Simulation summary

A neutral W vacancy in WRu₃ [P6₃/mmc, no. 194] was studied in r²SCAN with the RPA's correction, where its tungsten vacancy energy E_vac with the random-phase approximation (RPA) correction equals 3.35 eV.